Compound, Case, Theory, Remark, Result
Ga vacancy near the Al2SiO5/GaN(0001) interface, "6.1 Å deep in GaN from interface 1, the Ga-polar (0001) face of GaN in contact with Al2SiO5, 4-fold N coordinated", TASK, one site in one model; one charge is only metastable; the defect moves or rebonds away from this site; not converged with the cell's size; an unsure charge correction; the same calculation in HSE06 missed its lab check, (+4/+3) charge transition level above the VBM of GaN -0.49 eV
Sb-for-Si substitution at a Si dangling bond with three N back-bonds near the interface of Si3N4 on polar GaN surfaces, "5.1 Å into amorphous Si3N4 from interface 2 (N face, (000-1), of GaN)", DFT-r2SCAN, one site in one model; the same calculation in HSE06 missed its lab check, (0/-1) charge transition level above the VBM of GaN 2.02 eV
a Ga vacancy near the interface of pseudomorphic Al0.5Ga0.5N on GaN(0001), "1.6 Å into the GaN from interface 2, the N face, (000-1), of GaN against Al0.5Ga0.5N, at a site bonded to 4 N", DFT-HSE06, one site in one model; this method missed its lab check, "(0/-1) charge transition level above the VBM of GaN 1.34 eV; thermodynamic transition level (0/-1), energy below the conduction band edge of GaN 1.87 eV; (0/-1) charge transition level above the VBM of Al0.5Ga0.5N 1.66 eV; thermodynamic transition level (0/-1), energy below the conduction band edge of Al0.5Ga0.5N 2.49 eV; (-1/-2) charge transition level above the VBM of GaN 1.77 eV; thermodynamic transition level (-1/-2), energy below the conduction band edge of GaN 1.44 eV"
near-interface O_i at the GaN(0001)/Al2O3 interface, "3.8 Å into the amorphous Al2O3 from interface 1, the Ga face, (0001), of GaN against Al2O3, bonded to 2 Al + 1 Ga at charge 0, bonded to 2 Al + 1 Ga at charge -2", HISS, one site in one model; includes a wider rearrangement of the stack; the defect moves or rebonds away from this site; the same calculation in HSE06 missed its lab check, (0/-2) charge transition level above the VBM of GaN 1.25 eV
a Ga vacancy near the interface of SiO2 on the polar faces of GaN, "5.9 Å into the GaN from interface 1, the Ga face, (0001), of GaN against SiO2, at a site bonded to 4 N", HISS, one site in one model; a metastable level in HSE06; the defect moves or rebonds away from this site; a broken-symmetry spin state; the same calculation in HSE06 missed its lab check, (+2/+1) charge transition level above the VBM of GaN 0.38 eV